DFT results

r²SCAN+rVV10 run on bcc molybdenum(100)/chalcopyrite copper aluminum ditelluride (001) (remark: this method failed a lab check: work of separation) finished: W_sep = 2.49 J m-2
r²SCAN+rVV10 run on tetragonal molybdenum dioxide (101)/cubic ScPtSb(110) finished: shortest nearest-neighbour distance across the interface = 1.98 Å, potential step due to the interface dipole = -0.45 eV
a dielectric-dependent hybrid + SOC run on β-Al0.5In0.25Ga1.25O3/β-In0.25Ga1.75O3 heterostructure on β-Ga2O3(−201) finished: electron barrier from β-Al0.5In0.25Ga1.25O3 into β-In0.25Ga1.75O3 = -0.312 eV, theoretical bandgap of β-Al0.5In0.25Ga1.25O3 = 5.183 eV, theoretical bandgap of β-In0.25Ga1.75O3 = 4.871 eV
HSE06 + SOC run on In0.75Al0.25P/In0.25Al0.75As heterostructure on In0.75Al0.25P(001) finished: electron barrier from In0.75Al0.25P into In0.25Al0.75As = 0.170 eV, hole barrier from In0.75Al0.25P into In0.25Al0.75As = -0.218 eV, theoretical bandgap of In0.75Al0.25P = 1.963 eV, theoretical bandgap of In0.25Al0.75As = 1.916 eV
DFT-HSE06 run on Cu as an interstitial at the interface of Si0.5Ge0.5 on Si(001), 1.69×10¹⁴ per cm² (remark: another sort of site lies lower; the alloy is an ordered stand-in) finished: energy of segregation from the silicon interior to the interface = -0.01 eV, E_seg (relative to bulk Si0.5Ge0.5) = -0.21 eV, relative solute energy in bulk Si0.5Ge0.5 (solute in bulk Si taken as zero) = 0.20 eV
DFT-r2SCAN run on Pt3In deposited on SiGe(100) finished: γ_int = -0.74 J m-2
r²SCAN with hybrid band edges run on Nb0.8P0.2O2.5/4H-SiC insulator-semiconductor interface (remark: a learned potential made the glass; this method failed a lab check: barrier for electrons) finished: conduction band discontinuity (Nb0.8P0.2O2.5 relative to 4H-SiC) = 0.24 eV
r²SCAN+rVV10 with HSE06 band edges run on α-Ti3SiC2(0001) contact to trigonal lanthanum oxide (0001) (remark: this method failed a lab check: a barrier's change between two metals on one substrate) finished: Schottky barrier to the conduction band = 0.74 eV, Schottky barrier to the valence band = 4.54 eV
HSE06 + SOC run on InAs0.5Sb0.5/aluminum antimonide heterostructure on InAs0.6875Sb0.3125(001) finished: electron barrier from InAs0.5Sb0.5 into AlSb = 1.136 eV, hole barrier from InAs0.5Sb0.5 into AlSb = 0.229 eV, theoretical bandgap of AlSb = 1.437 eV
DFT-r2SCAN run on HfRh3 on CdTe(110) finished: γ_int = 0.68 J m-2
r²SCAN+rVV10 with HSE06 band edges run on R-3m NaInS2(10-14) on C2/c CaGa4O7(110) finished: hole barrier from NaInS2 into CaGa4O7 = 1.38 eV, electron barrier from CaGa4O7 into NaInS2 = -0.30 eV
r²SCAN+rVV10 run on P41212 SiO2(001) on Pm-3m RuAl(110) (remark: this method missed its lab check) finished: out-of-plane high-frequency dielectric constant of the film = 2.25